Calculated properties

| Formula | Case | Functional | Remark | ¹⁷O NMR quadrupolar coupling parameter C_Q [MHz] | Quadrupole asymmetry parameter η |
|---|---|---|---|---|---|
| low-density amorphous structure of InGaZnO4 at 5.53 grams per cubic centimetre | O atom (bonded to 1 In, 1 Ga and 1 Zn; to 1 In, 1 Ga and 2 Zn without the defect; 1.64 Å from the defect) at interstitial H (charge +1; as a hydroxyl; nearest metals Zn at 2.4 Å, Zn at 2.5 Å, Zn at 2.7 Å, In at 3.1 Å and Ga at 3.4 Å) | DFT (r2SCAN) | such values missed their lab check; a learned potential made the glass; includes a lasting rearrangement of the glass; the sign means little, as η is near 1 | 3.04 | 0.99 |